Calculations on NiAgCu2In2 (P3m1) with HSE06 yield a lowest zone-centre optic mode frequency (negative when imaginary) of 52.77 cm^-1.

Calculations on MgCu2TiSe4 (I-4) with MACE-MPA-0 (machine-learned potential) yield a lowest zone-centre optic mode frequency (negative when imaginary) of 57.97 cm^-1.

With SevenNet-0 (machine-learned potential), we obtain for Nb5Sn3C (P6_3/mcm) a lowest zone-centre optic mode frequency (negative when imaginary) of 54.96 cm^-1.

With MACE-MPA-0 (machine-learned potential), we obtain for Zr3PtPdNiCd3 (P-62m) a lowest zone-centre optic mode frequency (negative when imaginary) of -49.55 cm^-1.

With PET-OMAD-S (machine-learned potential), we obtain for RbAgHgTe2 (I-4m2) a lowest zone-centre optic mode frequency (negative when imaginary) of 24.83 cm^-1.

Calculations on CaAuIn3 (I4mm) with HSE06 yield a lowest zone-centre optic mode frequency (negative when imaginary) of 51.98 cm^-1.

Calculations on Mg2AgAlSe4 (I-42m) with HSE06 yield a lowest zone-centre optic mode frequency (negative when imaginary) of 49.62 cm^-1.

With MACE-MPA-0 (machine-learned potential), we obtain for Hf4Co2Cu (R-3m) a lowest zone-centre optic mode frequency (negative when imaginary) of 75.02 cm^-1.